Simulation summary

compound	symmetry	case	method	remark	result
Si	-	W_i, net spin 1 μB at charge +1 and 0 μB at charge 0	HSE06	from an extrapolated curve; such barriers missed their lab check, and real ones can be far lower	Eb,p (classical, CC diagram, q = 0 before capture) 0.24 eV
m-HfO2	-	Hf_i, net spin 1 μB at charge +1 and 0 μB at charge 0, in a metastable form at charge 0	r²SCAN	one vibration describes it poorly; such barriers missed their lab check, and real ones can be far lower	classical thermal barrier for electron capture from the 1D configuration-coordinate model, starting charge state +1 0.00 eV; non-radiative electron-capture barrier by Marcus theory, starting from charge state +1 0.00 eV
4H-CSi	P6_3mc	S_Si, on the quasi-cubic site of Si, net spin 1 μB at charge -1 and 0 μB at charge -2	DD-r²SCAN	such barriers missed their lab check, and real ones can be far lower	classical thermal barrier for electron capture from the 1D configuration-coordinate model, starting charge state -1 0.01 eV; non-radiative electron-capture barrier by Marcus theory, starting from charge state -1 0.01 eV
diamond-cubic Ge	Fd-3m	interstitial vanadium (V, which isn't a vacancy), net spin 3 μB at charge +2 and 4 μB at charge +1	HSE06	such barriers missed their lab check, and real ones can be far lower	Eb,p (classical, CC diagram, q = +1 before capture) 1.38 eV; ΔEb for h⁺ capture (Marcus), initial charge state +1 1.36 eV
alpha-quartz O2Si	P3_221	Ir_Si, net spin 1 μB at charge +2 and 0 μB at charge +1	HSE06	the carrier changes its orbital on the way; such barriers missed their lab check, and real ones can be far lower	Eb,p (classical, CC diagram, q = +1 before capture) 0.23 eV; ΔEb for h⁺ capture (Marcus), initial charge state +1 0.21 eV
monoclinic Ga2O3	-	Va_Ga, on the Ga site with 4 O neighbours at a mean 1.84 Å, net spin 2 μB at charge +1 and 1 μB at charge 0	DD-r²SCAN	the same atoms are lower as another defect; one charge is never the lowest (negative U); from an extrapolated curve; such barriers missed their lab check, and real ones can be far lower	classical thermal barrier for electron capture from the 1D configuration-coordinate model, starting charge state +1 0.54 eV
InGaZnO4	P2/m	Si on Ga's site next to a vacancy of O, with its cations ordered, on the O site with 2 Ga + 2 Zn neighbours at a mean 1.99 Å, net spin 1 μB at charge +2 and 0 μB at charge +1, in a metastable form at charge +2	HSE06	one charge is never the lowest (negative U); the pair isn't bound at some charges; from an extrapolated curve; such barriers missed their lab check, and real ones can be far lower	classical thermal barrier for electron capture from the 1D configuration-coordinate model, starting charge state +2 0.01 eV
β-N4Si3	-	Pt_Si, net spin 0 μB at charge 0 and 1 μB at charge -1	DD-r²SCAN	a lower electronic state was found; such barriers missed their lab check, and real ones can be far lower	Eb,p (classical, CC diagram, q = -1 before capture) 1.67 eV; ΔEb for h⁺ capture (Marcus), initial charge state -1 0.78 eV
GaN	-	F_i, net spin 0 μB at charge +1 and 1 μB at charge 0	HSE06	one charge is never the lowest (negative U); one vibration describes it poorly; such barriers missed their lab check, and real ones can be far lower	classical thermal barrier for electron capture from the 1D configuration-coordinate model, starting charge state +1 0.09 eV; Eb,p (classical, CC diagram, q = 0 before capture) 0.31 eV
sinoite (N2OSi2)	-	Zn_Si, net spin 3 μB at charge +1 and 2 μB at charge 0, in a metastable form at charge 0	HISS	the spin is unsure; such barriers missed their lab check, and real ones can be far lower	Eb,p (classical, CC diagram, q = 0 before capture) 0.00 eV; ΔEb for h⁺ capture (Marcus), initial charge state 0 0.00 eV
monoclinic O2Zr	P2_1/c	H_i, net spin 1 μB at charge 0 and 0 μB at charge -1, in a metastable form at charge 0	HISS	one charge is never the lowest (negative U); one vibration describes it poorly; the host also self-traps holes; such barriers missed their lab check, and real ones can be far lower	Eb,p (classical, CC diagram, q = -1 before capture) 0.53 eV; ΔEb for h⁺ capture (Marcus), initial charge state -1 0.21 eV
CuAu-I ordered As2GaIn	P-4m2	As_In, net spin 0 μB at charge +2 and 1 μB at charge +1	r²SCAN	such barriers missed their lab check, and real ones can be far lower	classical thermal barrier for electron capture from the 1D configuration-coordinate model, starting charge state +2 0.00 eV; non-radiative electron-capture barrier by Marcus theory, starting from charge state +2 0.00 eV; Eb,p (classical, CC diagram, q = +1 before capture) 0.00 eV; ΔEb for h⁺ capture (Marcus), initial charge state +1 0.00 eV
HfO4Zr	Pc	W_Hf, net spin 1 μB at charge -5 and 0 μB at charge -6	HSE06	one charge is never the lowest (negative U); the same atoms are lower as another defect; a lower electronic state was found; an unsure charge correction; such barriers missed their lab check, and real ones can be far lower	classical thermal barrier for electron capture from the 1D configuration-coordinate model, starting charge state -5 0.33 eV; non-radiative electron-capture barrier by Marcus theory, starting from charge state -5 0.20 eV